DFT results

[LDA] NbSe2 (space group R-3m), sheet, 4 layers: density of states within about 0.2 eV of the Fermi energy = 0.582 states/eV per atom
[HSE] hexagonal WSi2 (space group P6222), (0001) surface, 13.3 Å film: WF = 4.2 eV; vs observed: WSi2 (I4/mmm): work function 4.62 eV
[GGA-PBEsol] ordered W0.5Mo0.5Se2, atomically thin sheet: ionisation energy = 5.0 eV
[GGA-PBEsol] titanium(II) selenide (space group P6_3/mmc), (10-10) facet, 11.6 Å film: surface energy per unit area = 1.1 J/m²
[PET-MAD-S 1.6 (machine-learned potential)] ordered MgAl0.25In0.75 (space group R-3m): polycrystalline shear modulus in the Voigt-Reuss-Hill approximation = 22.24 GPa, isotropic Young's modulus in the Voigt–Reuss–Hill (VRH) scheme = 58.07 GPa, C11 = 71.73 GPa, C12 = 34.87 GPa, C13 = 36.90 GPa, C33 = 90.46 GPa
[PET-OMat-S (machine-learned potential)] MoRu (space group P-6m2): volume = 15 A^3/atom
[GGA-PBEsol] gallium monoselenide, Se-site I (I_Se) in a sheet, 1 in 18 (remark: doubtful): energy of substitution = 1.5 eV
[GGA-PBEsol] R8 germanium, (11-20) facet, 17.3 Å film, hydrogen-capped: surface energy referenced to the bulk and molecular H2 = 0.503 J/m²